Computed values

trigonal Sc3SbBi2 [P-3m1, #164] by LDA → density of states within about 0.2 eV of the Fermi level 0.199 states/eV per atom, shear modulus (Hill average) 35.98 GPa, Young's modulus (Hill average) 92.60 GPa, elastic constant C11 118.3 GPa, elastic constant C12 41.54 GPa, elastic constant C13 57.87 GPa